First-principles data

one chlorine atom introduced into the amorphous Ta4N structure, in one cell, at the highest saddle of the easiest endless path, with nearby atoms Ta 2.30, Ta 2.30, Ta 2.41, Ta 2.51, Ta 2.79, Ta 2.80 Å away, without zero-point energy / PBEsol on rescaled r2SCAN geometries (remark: not checked against measurements; a most stable site has a host atom moved to another place, and a lower one may have been missed; for H in metallic glasses such barriers are mostly above the measured ones; a learned potential made the glass) / diffusion activation energy ED 3.42 eV
one chlorine atom introduced into the amorphous Ti42C17N41 structure, in one cell, at the highest saddle of the easiest endless path, with nearby atoms Ti 2.21, Ti 2.30, Ti 2.33, C 2.36 Å away, without zero-point energy / RPBE on rescaled r2SCAN geometries (remark: not checked against measurements; a site's energy may be too low, if the glass itself settled; a most stable site has a host atom moved to another place, and a lower one may have been missed; an unconverged hop may be higher; for H in metallic glasses such barriers are mostly above the measured ones; a learned potential made the glass) / diffusion activation energy ED 3.54 eV
an extra Cl atom in amorphous Ta75Si25, in one cell, at the highest saddle of the easiest endless path, with nearby atoms Ta 2.31, Si 2.52, Ta 2.54, Ta 2.68, Ta 2.71 Å away, without zero-point energy / RPBE on rescaled r2SCAN geometries (remark: not checked against measurements; a most stable site has a host atom moved to another place, and a lower one may have been missed; for H in metallic glasses such barriers are mostly above the measured ones; a learned potential made the glass) / diffusion activation energy ED 2.05 eV
an extra O atom in amorphous Ni50Ta50, mean over cells, without zero-point energy / RPBE on rescaled r2SCAN geometries (remark: not checked against measurements; the glass itself settled at a site, which makes this unsure; a most stable site has a host atom moved to another place, and a lower one may have been missed; for H in metallic glasses such barriers are mostly above the measured ones; a learned potential made the glass) / diffusion activation energy ED 1.89 eV
one sulfur atom introduced into the amorphous WN structure, in a single cell, at the maximum saddle of the easiest endless path, nearby N 2.17, W 2.25, W 2.26, W 2.58, W 2.64, W 2.84 Å, excluding zero-point vibrations / PBEsol on rescaled r2SCAN geometries (remark: not checked against measurements; the glass itself settled at a site, which makes this unsure; a most stable site has a host atom moved to another place, and a lower one may have been missed; an unconverged hop may be higher; for H in metallic glasses such barriers are mostly above the measured ones; a learned potential made the glass) / diffusion activation energy ED 4.19 eV
one oxygen atom introduced into the amorphous Ti42C17N41 structure, single-cell value without ZPE, topmost saddle of the optimal percolation path, neighbors Ti (1.85 Å), Ti (2.02 Å), Ti (2.12 Å) / RPBE on rescaled r2SCAN geometries (remark: not checked against measurements; a most stable site has a host atom moved to another place, and a lower one may have been missed; an unconverged hop may be higher; for H in metallic glasses such barriers are mostly above the measured ones; a learned potential made the glass) / diffusion activation energy ED 3.56 eV
one carbon atom introduced into the amorphous Ta50N32O18 structure, single cell, highest saddle of the easiest percolating path, local environment Ta(2.02), Ta(2.03), Ta(2.16), Ta(2.20) Å, no ZPE / DFT-r2SCAN (remark: not checked against measurements; a cell of the glass isn't fully settled; the settled glass's own saddles weren't calculated, which makes the barrier unsure; a most stable site has a host atom moved to another place, and a lower one may have been missed; for H in metallic glasses such barriers are mostly above the measured ones; a learned potential made the glass) / diffusion activation energy ED 3.20 eV
one sulfur atom introduced into the amorphous WSi2 structure, single periodic cell, highest barrier point of the easiest cell-spanning diffusion path, surrounded by Si at 2.11 Å, Si at 2.13 Å, W at 2.31 Å, static energies without ZPE / DFT-r2SCAN (remark: not checked against measurements; a most stable site has a host atom moved to another place, and a lower one may have been missed; for H in metallic glasses such barriers are mostly above the measured ones; a learned potential made the glass) / diffusion activation energy ED 3.35 eV